When an ordered monolayer of the amine C12H27N (R-NH2 → RNH2*, R = dodecyl) on clean rutile SnO₂ (110) surface (molecules packed at 2.33 per nm², 1 to a cell) is calculated with r2SCAN+rVV10 on rev-vdW-DF2 geometries (remark: this kind of calculation missed its lab check; sensitive to the slab's thickness; such changes were mostly too negative), the ΔWF upon coating (vacuum-level offset, band bending not included) is -2.28 eV.